Calculated properties

MoCo2B4 (Immm, No. 71) by DFT-PBEsol (remark: not checked against measurements) -> ballistic conductance per unit area across the (001) plane 0.396 ×10¹⁵ S/m², ballistic conductance per unit area across the (100) plane 0.524 ×10¹⁵ S/m², ballistic conductance per unit area across the (010) plane 0.594 ×10¹⁵ S/m², ballistic conductance per unit area across the (110) plane 0.577 ×10¹⁵ S/m², ballistic conductance per unit area across the (101) plane 0.520 ×10¹⁵ S/m², ballistic conductance per unit area across the (011) plane 0.584 ×10¹⁵ S/m²
WPt2 (Immm, No. 71) by DFT-r2SCAN (remark: not checked against measurements) -> ballistic conductance per unit area across the (001) plane 0.518 ×10¹⁵ S/m², ballistic conductance per unit area across the (100) plane 1.21 ×10¹⁵ S/m², ballistic conductance per unit area across the (010) plane 0.736 ×10¹⁵ S/m², ballistic conductance per unit area across the (110) plane 1.06 ×10¹⁵ S/m², ballistic conductance per unit area across the (101) plane 1.16 ×10¹⁵ S/m², ballistic conductance per unit area across the (011) plane 0.697 ×10¹⁵ S/m²
Nb7B4C4 (Immm, No. 71), r2SCAN structure, axes a < b < c by DFT-PBEsol -> ballistic conductance per unit area across the (111) plane 0.429 ×10¹⁵ S/m²
CaAu2 (Imma, No. 74) by RPBE (remark: not checked against measurements) -> ballistic conductance per unit area across the (001) plane 0.481 ×10¹⁵ S/m², ballistic conductance per unit area across the (100) plane 0.510 ×10¹⁵ S/m², ballistic conductance per unit area across the (010) plane 0.357 ×10¹⁵ S/m², ballistic conductance per unit area across the (110) plane 0.499 ×10¹⁵ S/m², ballistic conductance per unit area across the (101) plane 0.509 ×10¹⁵ S/m², ballistic conductance per unit area across the (011) plane 0.423 ×10¹⁵ S/m²
CaAg2 (Imma, No. 74) by DFT-r2SCAN (remark: not checked against measurements) -> ballistic conductance per unit area across the (111) plane 0.528 ×10¹⁵ S/m², ballistic conductance per area, mean over all planes 0.493 ×10¹⁵ S/m²
Ta3B4 (Immm, No. 71) by DFT-PBEsol (remark: not checked against measurements) -> ballistic conductance per unit area across the (111) plane 0.735 ×10¹⁵ S/m², ballistic conductance per area, mean over all planes 0.723 ×10¹⁵ S/m²
CaNiIn4 (Cmcm) by DFT-PBEsol (remark: not checked against measurements) -> ballistic conductance per unit area across the (111) plane 0.534 ×10¹⁵ S/m², ballistic conductance per area, mean over all planes 0.482 ×10¹⁵ S/m²
LuAlSi (Cmcm) by LAK (remark: not checked against measurements) -> ballistic conductance per unit area across the (111) plane 0.458 ×10¹⁵ S/m², ballistic conductance per area, mean over all planes 0.405 ×10¹⁵ S/m²
Pd2In (Pnma) by DFT-HSE06 (remark: not checked against measurements) -> ballistic conductance per unit area across the (111) plane 0.588 ×10¹⁵ S/m², ballistic conductance per area, mean over all planes 0.578 ×10¹⁵ S/m²